Ni4AlGe [#26], In dopant on an Al site, 1 in 4 by WC → average DOS within approximately ±0.4 eV of the Fermi level 0.555 states/eV per atom
A15 Nb3Si [Pm-3n], Cd substituting for Si, 1 in 8 by HSE06 → average DOS within approximately ±0.4 eV of the Fermi level 0.842 states/eV per atom
WVO4 [#109], N dopant on an O site (next to 2 V and 1 W), 12.5% N by AM05 → average DOS within approximately ±0.4 eV of the Fermi level 0.411 states/eV per atom
TaMn2Ga [#225], Ti dopant on a Ta site, 1 in 8 by SCAN+rVV10 (remark: doubtful) → average DOS within approximately ±0.4 eV of the Fermi level 0.582 states/eV per atom, spin polarization near the Fermi level -8.48 %, total spin magnetic moment of the cell 41.55 Bohr magnetons, highest spin magnetic moment among all atomic sites 3.188 Bohr magnetons
Be12Mo [I4/mmm], neutral Be vacancy (10-fold site), 52-atom cell by PBEsol → average DOS within approximately ±0.4 eV of the Fermi level 0.183 states/eV per atom
LaPtNiAl [#160] by vdW-DF2 → average DOS within approximately ±0.4 eV of the Fermi level 0.589 states/eV per atom
Ti4NbAl5 [#8], Pb dopant on an Al site (next to 6 Al, 2 Nb and 4 Ti), 1 in 15 by r2SCAN+rVV10 → average DOS within approximately ±0.4 eV of the Fermi level 0.685 states/eV per atom
CaCu3Ir4O12 [#204] by TM (remark: doubtful: the average over energy may be far from the value at the Fermi level itself, and can even change the other way) → average DOS within approximately ±0.4 eV of the Fermi level 0.679 states/eV per atom
LuPd2Si2 [I4/mmm], neutral Si vacancy, 25-atom cell by r2SCAN+SOC → average DOS within approximately ±0.4 eV of the Fermi level 0.465 states/eV per atom
Ta4Nb4CN3 [#156], neutral O interstitial, 48-atom cell by TASK → average DOS within approximately ±0.4 eV of the Fermi level 0.381 states/eV per atom
Ir5Sn7 [#107], Al dopant on a Sn site (site 2 of 3), 1 in 21 by r²SCAN → average DOS within approximately ±0.4 eV of the Fermi level 0.364 states/eV per atom
MnPt4Pd3 [I4/mmm] by PBEsol → average DOS within approximately ±0.4 eV of the Fermi level 1.127 states/eV per atom, spin polarization near the Fermi level 15.21 %, highest spin magnetic moment among all atomic sites 3.667 Bohr magnetons
Co6Hf2ZrSi6 [#12], Pt dopant on a Co site (site 2 of 2), 1 in 12 by r²SCAN → average DOS within approximately ±0.4 eV of the Fermi level 0.488 states/eV per atom
Hf5Ti2C7 [#2] by LDA → average DOS within approximately ±0.4 eV of the Fermi level 0.160 states/eV per atom
PdCu3N [Pm-3m], Pt substituting for Pd, 1 in 8 by PBEsol → average DOS within approximately ±0.4 eV of the Fermi level 0.144 states/eV per atom
6H-BaFeO3 [#194], Ge dopant on a Fe site (site 1 of 2), 1 in 6 by r²SCAN → average DOS within approximately ±0.4 eV of the Fermi level 0.164 states/eV per atom, spin polarization near the Fermi level 50.37 %, total spin magnetic moment of the cell 20 Bohr magnetons, highest spin magnetic moment among all atomic sites 3.833 Bohr magnetons
Y2Pd6P3 [#157], S dopant on a P site, 1 in 9 by PBEsol → average DOS within approximately ±0.4 eV of the Fermi level 0.437 states/eV per atom
BaPd8P2 [#12], neutral P vacancy, 33-atom cell by PBEsol → average DOS within approximately ±0.4 eV of the Fermi level 0.527 states/eV per atom
Ba7Al10 [#166], neutral Al vacancy (site 2 of 3), 34-atom cell by SG4 → average DOS within approximately ±0.4 eV of the Fermi level 0.585 states/eV per atom
Ni2AgTe3 [#164] by r²SCAN → average DOS within approximately ±0.4 eV of the Fermi level 0.302 states/eV per atom
Ta3Cr [#123] by r²SCAN → average DOS within approximately ±0.4 eV of the Fermi level 1.127 states/eV per atom, Hill shear modulus 31.89 GPa, Hill Young's modulus EH 91.05 GPa, single-crystal elastic constant C11 281.8 GPa, single-crystal elastic constant C12 194.7 GPa, single-crystal elastic constant C13 169.6 GPa
Ti5Co2 [#15], neutral Co-on-Ti antisite defect (13-fold site), 28-atom cell by PBEsol (remark: doubtful: it relaxed to a cell whose proportions differ from the given one's by over 8%) → average DOS within approximately ±0.4 eV of the Fermi level 1.054 states/eV per atom
Ru7IrSi8 [#69], neutral Ru vacancy (site 3 of 3), 32-atom cell by PBEsol (remark: doubtful) → average DOS within approximately ±0.4 eV of the Fermi level 0.198 states/eV per atom
Ba2Cu3BiO6 [P4/mmm], neutral Bi vacancy, 48-atom cell by PBEsol → average DOS within approximately ±0.4 eV of the Fermi level 0.624 states/eV per atom
Chevrel-phase LaMo6Se8, Br dopant on a Se site (4-fold site), 1 in 16 by HSE06 → average DOS within approximately ±0.4 eV of the Fermi level 0.218 states/eV per atom
Ca2AuGa [#225] by r²SCAN → average DOS within approximately ±0.4 eV of the Fermi level 0.544 states/eV per atom
PtAg3 [#221], Ir dopant on a Pt site, 1 in 8 by BLYP → average DOS within approximately ±0.4 eV of the Fermi level 0.416 states/eV per atom
Mg9In2Al [#123], neutral Mg vacancy (site 1 of 4), 48-atom cell by r2SCAN+SOC → average DOS within approximately ±0.4 eV of the Fermi level 0.392 states/eV per atom
Ba2LaCo2TaO8 [#123], neutral La-on-Ba antisite defect, 28-atom cell by optB86b-vdW → average DOS within approximately ±0.4 eV of the Fermi level 0.451 states/eV per atom, spin polarization near the Fermi level -71.43 %, total spin magnetic moment of the cell 8.252 Bohr magnetons, highest spin magnetic moment among all atomic sites 1.953 Bohr magnetons
MnFeCoPd [#99], neutral Co vacancy, 32-atom cell by PBEsol → average DOS within approximately ±0.4 eV of the Fermi level 1.227 states/eV per atom, spin polarization near the Fermi level 12.44 %, total spin magnetic moment of the cell 53.89 Bohr magnetons, highest spin magnetic moment among all atomic sites 2.894 Bohr magnetons
Zr5P2Se4 [#12], Hf dopant on a Zr site (site 1 of 3), 1 in 15 by rVV10 → average DOS within approximately ±0.4 eV of the Fermi level 0.371 states/eV per atom
Y3InN2 [#194], Ti dopant on an Y site (3-fold site), 1 in 18 by HSE06 → average DOS within approximately ±0.4 eV of the Fermi level 0.272 states/eV per atom